Computed values

formula & space group & case & functional & theoretical bandgap [eV] & experiment \\
\hline
Ge5Si & P-3m1 & - & HSE & 0.59 & - \\
Ta$_4$Nb$_2$C$_3$ & P31m & - & HSE & 0.00 & - \\
Ti$_5$Mo$_3$ & Cmmm & - & r²SCAN & 0.00 & Ti0.625Mo0.375 (alloy, bcc, Im-3m): band gap = 0 eV (a metal, no gap) \\
orthorhombic CsPbBr3 & Pnma & +2.4% uniaxial strain along [100] & HSE & 3.77 & - \\